Calculated properties

dissociation of gaseous Sn(SH)3 into Sn(SH)2 and SH | CCSD(T)//ωB97X-D3(BJ) (remark: not checked against measurements) | BDE at 0 K: 1.19 eV
Lu5Au2Te2 (Cmce), r2SCAN structure, axes b < c < a | PBEsol (remark: without dispersion, so weakly bound layers or chains may lie too far apart) | ρλ along the a axis at constant λ: 63.9 ×10⁻¹⁶ Ω m² | ρ₀λ product along b (constant mean free path approximation): 29.9 ×10⁻¹⁶ Ω m² | ρ₀λ product along c (constant mean free path approximation): 21.9 ×10⁻¹⁶ Ω m² | ρλ (constant λ, from direction-averaged σ): 31.7 ×10⁻¹⁶ Ω m²
gaseous RuI⁻, anion of: ruthenium monoiodide | ωB97M-V//ωB97X-D3(BJ) | ground-state spin multiplicity (2S + 1): 5
MoO2Br adsorbed on the Mo/N-terminated (001) surface of β-Mo2N | rev-vdW-DF2 | ΔE_ZPE,ads: 0.04 eV | Bader net charge Q_ads: -1.09 e | Δφ on adsorption at 1.08 nm² per adsorbate: 0.26 eV | maximum harmonic vibrational wavenumber of the adsorbate: 723 1/cm
Hf6CoBi2 (P-62m), r2SCAN structure | r²SCAN with spin–orbit coupling + Boltzmann transport with a constant mean free path (remark: the same calculation in r2SCAN missed its lab check; so anisotropic that a polycrystal's value can lie far from the mean) | normal Hall coefficient at 295 K (low field along a, negative for n-type conduction): -2.17 ×10⁻¹⁰ m³/C | initial slope dρ_H/dB of the ordinary Hall resistivity at 295 K for B ∥ c (negative if electron-like): 41.0 ×10⁻¹⁰ m³/C | direction-averaged ordinary low-field Hall coefficient RH at 295 K (negative for electrons): 12.2 ×10⁻¹⁰ m³/C
SiMe3Cl adsorbed on amorphous Si2N2O with 1.7 NH2, 3.4 OH and 3.4 NH per nm², coverage 0.85 per nm², intact | rev-vdW-DF2//r²SCAN+rVV10 (remark: not checked against measurements; one small patch, and a learned potential made the glass; the surface is metastable, as it has a lower form) | electronic adsorption energy ΔE_ads, exothermic negative: -0.54 eV
perovskite SrTiO3 with 2 Ta for Ti and 1 Sr vacancy in 4 formula units, lowest arrangement found, stress-free, space group C2, pseudocubic axes a ≤ b ≤ c | PBEsol on r²SCAN+rVV10 geometries (remark: this method missed its lab check; its symmetry isn't settled) | ion-clamped dielectric constant in the a direction: 5.82 | high-frequency relative permittivity ε∞ in the b direction: 5.80 | ε∞ along c: 5.82
hydrogen-terminated silicon (100)-(2×1) with singly capped dimer atoms, modified by adding 1.7 × 10¹⁴ cm⁻² of HF, recoil ejection of F from the surface, kick along the outward normal to the F atom, which has 1 F-Si bond to the surface and lies 0.13 Å below the highest atom, 1.18 nm² cell at 0 K, one trajectory after a recoil of 7.781 eV | r²SCAN molecular dynamics | kinetic energy of the fluorine atom's motion normal to the surface at 6.26 fs into the trajectory: 6.36 eV | kinetic energy of the fluorine atom's motion normal to the surface at 13.45 fs into the trajectory: 4.45 eV | kinetic energy of the fluorine atom's motion normal to the surface at 20.51 fs into the trajectory: 3.17 eV | kinetic energy of the fluorine atom's motion normal to the surface at 31.01 fs into the trajectory: 1.96 eV | kinetic energy of the fluorine atom's motion normal to the surface at 43.01 fs into the trajectory: 1.32 eV | kinetic energy of the fluorine atom's motion normal to the surface at 58.01 fs into the trajectory: 0.97 eV
wurtzite CoO(0001) with 5.7 bridging OH per nm² (a model of cobalt's native oxide), reaction Hf(NEtMe)4 → Hf(NEtMe)3* + NEtMe* (with further changes of bonds; Hf(NEtMe)4 = tetrakis(ethylmethylamido)hafnium), 1.40 nm² cell | HSE06-D3(BJ)//r²SCAN+rVV10 (remark: r2SCAN+rVV10 missed its lab check on barriers; a higher saddle may lie on the way; includes a rearrangement of the surface) | activation barrier from the adsorbed state: 0.94 eV
wurtzite-structure GaN containing 12.5 at.% strontium and 12.5 at.% tin relative to total cations, stress-free, one quasi-random Ga36Sr6Sn6N48 cell | r²SCAN+rVV10 | effective coordination number of N: 3.6 | mean bond length of nitrogen atoms: 1.979 Å
clean (001) surface of C54-type TiSi2, tetrakis(dimethylamido)hafnium adsorbed on a full inhibitor layer of (dimethylamino)trimethylsilane (bound by SiMe3(NMe2) → SiC3H9* + C2H6N*; 1.3 per nm²), 1.57 nm² cell | transition-state theory on optB88-vdW//r²SCAN+rVV10 (remark: not checked against measurements; the slab has a lower form; with estimated vibrations) | log10 of the first-order rate constant for molecular desorption in s⁻¹ at 150 °C: 9.5 | log10 of the first-order rate constant for molecular desorption in s⁻¹ at 250 °C: 11.4 | log10 of the first-order rate constant for molecular desorption in s⁻¹ at 350 °C: 12.6
amorphous In-Ga-O with In:Ga = 1:1, O atom (neighbours Ga at 1.92 Å (which has 5 O), In at 2.15 Å (6 O), In at 2.22 Å (6 O), In at 2.28 Å (6 O)), defect-free, quenched sample 1, 1 eV broadening, energy scale calibrated to ZnO's measured peak | r²SCAN with a full core hole (remark: such values missed their lab check; a learned potential made the glass) | oxygen K-edge XAS onset (0.25 Mb cross-section threshold): 531.79 eV | normalized first moment of the O K-edge XAS spectrum over 528–548 eV: 538.52 eV | position of the 1st of 3 absorption peaks at the O K edge: 533.7 eV | photon energy of O K-edge absorption peak 2 of 3: 536.2 eV | O K-edge XANES peak position (peak 3 of 3): 539.7 eV